DFT results

GGA-PBEsol run on Zn4S2SeTe (P3m1), +2% uniaxial strain along [0001], other dimensions held finished: energy relative to the unstrained structure = 2.974 meV per atom, σ (uniaxial, tension positive) = 2.485 GPa
r²SCAN run on double perovskite Ba2MgUO6, biaxially strained by +2% in the (111) plane finished: energy relative to the unstrained structure = 8.277 meV per atom, average of the two in-plane principal stresses (tension taken as positive) = 4.374 GPa
EAM (force field) run on ZrPt4Au4 (I4/mmm), +2.25% shear strain between [100] and [001] finished: energy relative to the unstrained structure = 0.888 meV per atom, tangential stress = 0.751 GPa
r²SCAN run on Pt3Cu4 (R3m, #160), +2% biaxial strain parallel to (0001), zero out-of-plane strain (remark: doubtful) finished: energy relative to the unstrained structure = 15.68 meV per atom
GGA-PBEsol run on Zr3Ir2Cu (Cmmm, #65), -4.5% [001] uniaxial strain (remark: doubtful) finished: energy relative to the unstrained structure = 9.384 meV per atom
PET-OMat-S+D3(BJ) (machine-learned potential) run on ordered HfS0.5Se1.5 (P3m1, #156), -3% biaxial strain parallel to (0001), zero out-of-plane strain finished: energy relative to the unstrained structure = 19.53 meV per atom, average of the two in-plane principal stresses (tension taken as positive) = -4.603 GPa
PET-MAD-S 1.6 (machine-learned potential) run on epsilon-Au3In, applied [010]–[100] shear of +2.25% finished: energy relative to the unstrained structure = 0.699 meV per atom, tangential stress = 0.516 GPa
SevenNet-0 (machine-learned potential) run on Ag2FeSnS4 (Fmm2, #42), biaxially strained by -1% in the (001) plane finished: energy relative to the unstrained structure = 0.617 meV per atom, average of the two in-plane principal stresses (tension taken as positive) = -0.419 GPa
EAM (force field) run on FeCo4Cu3 (Pmmm, #47), biaxially strained by +2% in the (100) plane finished: energy relative to the unstrained structure = 2.884 meV per atom, average of the two in-plane principal stresses (tension taken as positive) = 1.804 GPa
SevenNet-l3i5 (machine-learned potential) run on InGa3N3Sb (Cm, #8), biaxially strained by -2.4% in the (001) plane finished: energy relative to the unstrained structure = 3.335 meV per atom, average of the two in-plane principal stresses (tension taken as positive) = -1.154 GPa
GGA-PBEsol run on Fe2Pd3Ni3 (Pmmm, #47), biaxially strained by -2% in the (001) plane finished: energy relative to the unstrained structure = 8.809 meV per atom, average of the two in-plane principal stresses (tension taken as positive) = -5.721 GPa
SevenNet-0+D3(BJ) (machine-learned potential) run on β-GaSe (P63/mmc), +0.5% uniaxial strain along [0001] finished: energy relative to the unstrained structure = 0.078 meV per atom, σ (uniaxial, tension positive) = 0.199 GPa
rev-vdW-DF2 run on CdI2-type SiS2 (P-3m1), +6.75% shear strain between [0001] and [11-20] finished: energy relative to the unstrained structure = 2.834 meV per atom, tangential stress = 0.725 GPa
MACE-MPA-0 (machine-learned potential) run on chalcopyrite MgSiAs2 (I-42d, #122), applied [100]–[001] shear of +1.5% finished: energy relative to the unstrained structure = 0.637 meV per atom, tangential stress = 0.566 GPa
PET-OMAD-S (machine-learned potential) run on Pb3MgSe4 (R-3m, #166), uniaxial [1-100] strain of +1.5%, laterally clamped finished: energy relative to the unstrained structure = 1.387 meV per atom, σ (uniaxial, tension positive) = 1.101 GPa
HISS run on Ti2Sn (P6_3/mmc, #194), +1.5% [11-20] uniaxial strain finished: energy relative to the unstrained structure = 2.592 meV per atom, σ (uniaxial, tension positive) = 3.045 GPa
r2SCAN+D4 run on Ba2MgS2Br2 (I4/mmm, #139), biaxially strained by +2.4% in the (001) plane (remark: doubtful: the reference from which the result counts may be unsound) finished: energy relative to the unstrained structure = 5.068 meV per atom
PET-MAD-S 1.6+D3(BJ) (machine-learned potential) run on anhydrous phase B (Mg14Si5O24), biaxially strained by +1% in the (001) plane finished: energy relative to the unstrained structure = 2.069 meV per atom, average of the two in-plane principal stresses (tension taken as positive) = 3.394 GPa
GGA-PBEsol run on ordered Si0.5Ge0.25Sn0.25 (P2/m, #10), biaxially strained by +0.5% in the (010) plane finished: energy relative to the unstrained structure = 0.497 meV per atom, average of the two in-plane principal stresses (tension taken as positive) = 0.666 GPa
MACE-MPA-0+D3(BJ) (machine-learned potential) run on CsRbSn2O3 (R-3m, #166), applied [1-100]–[0001] shear of +3.6% finished: energy relative to the unstrained structure = 1.044 meV per atom, tangential stress = 0.362 GPa
r²SCAN run on InGa5P2Sb4 (P3m1), -0.75% biaxial strain in the (0001) plane finished: energy relative to the unstrained structure = 1.337 meV per atom, average of the two in-plane principal stresses (tension taken as positive) = -1.015 GPa
GGA-PBEsol run on In6P4AsSb (P3m1, #156), -3% biaxial strain parallel to (0001), zero out-of-plane strain finished: energy relative to the unstrained structure = 23.17 meV per atom, average of the two in-plane principal stresses (tension taken as positive) = -4.812 GPa
PET-MAD-S 1.6 (machine-learned potential) run on tetragonal CaTiO3 (I4/mcm), +2.25% shear strain between [100] and [001] finished: energy relative to the unstrained structure = -2.763 meV per atom, tangential stress = 1.964 GPa
MACE-MPA-0 (machine-learned potential) run on UCo2Si2 (Fmmm, #69), biaxially strained by +2% in the (001) plane finished: energy relative to the unstrained structure = 7.400 meV per atom, average of the two in-plane principal stresses (tension taken as positive) = 3.987 GPa